First-principles data

Crystal	System	Functional	Remark	¹¹⁵In isotropic hyperfine coupling constant [MHz]	¹¹⁵In hyperfine coupling tensor principal component (smallest in magnitude) [MHz]	Principal ¹¹⁵In hyperfine coupling constant of intermediate magnitude [MHz]	Principal value of A(¹¹⁵In) with the largest magnitude [MHz]
amorphous InGaZnO4 with a low mass density of 5.53 g cm⁻³	In atom (neighbours O at 2.07, 2.09, 2.16, 2.17 and 2.21 Å; nearest metal Ga at 3.00 Å; 5.84 Å from the defect) at an O vacancy holding one H (charge 0; as H on metal; the missing O was bonded to 1 In, 1 Ga and 1 Zn; nearest metals Ga at 1.7 Å, Zn at 2.2 Å, In at 2.6 Å, Zn at 3.1 Å and Zn at 3.5 Å)	LAK on r2SCAN geometries	not checked against measurements; a learned potential made the glass; the isotropic part lacks core polarization; this form is never the stable one in HSE06	150	145	146	158